* D019 Ti3In (P63/mmc), Cu substituting for In, 16.7% Cu: hybrid DFT (HSE06) D(E) averaged from about 0.4 eV below to about 0.4 eV above EF 0.802 states/eV per atom
* orthorhombic ScRh₆Ga₅(010) (#65), film thickness 6.4 Å: DFT (PBEsol) vacuum work function 4.88 eV
* Ba2CuO3 (Immm), (100) surface, 7.5 Å film: MACE-MPA-0 (machine-learned potential) E_surf 0.88 J/m²
* hexagonal ScNi₃Ga₂(101̄0) (#194), film thickness 10.5 Å: r2SCAN+rVV10 vacuum work function 4.58 eV
* tetragonal Ti₄CSb₂ (#139): DFT-LDA (remark: doubtful: it includes the strain energy of another functional's geometry) enthalpy of formation -0.64 eV atom⁻¹
* BaCuSF (P4/nmm), (100) surface, 12.1 Å film: hybrid DFT (HSE06) calculated direct band gap 2.812 eV [measured: BaCuSF (P4/nmm): band gap = 3.2 eV (298 K, bulk, undoped)]
* cubic RhNiAl₂(110) (#225), film thickness 4.1 Å: DFT (PBEsol) D(E) averaged from about 0.2 eV below to about 0.2 eV above EF 0.597 states/eV per atom
* tetragonal AgHg₂AlSe₄(100) (#121), film thickness 6.0 Å: PET-OMat-S (machine-learned potential) E_surf 0.24 J/m²
* orthorhombic NbRuAu(100) (#63), film thickness 7.6 Å: hybrid DFT (HSE06) D(E) averaged from about 0.2 eV below to about 0.2 eV above EF 0.661 states/eV per atom
* tetragonal IrRhGa₈Al₂ (#97): hybrid DFT (HSE06) mean atomic volume 16.6 Å³/atom
* monoclinic Hf₂CoNi₆(001) (#12), film thickness 11.9 Å: HISS (remark: doubtful: it includes the strain energy of another functional's geometry) E_surf 2.52 J/m²
* CsRbCaCl₄, (100)-cut slab, roughly 8 Å in thickness, outermost Ca sites occupied by Ba: DFT (r2SCAN) VBM depth below vacuum 6.45 eV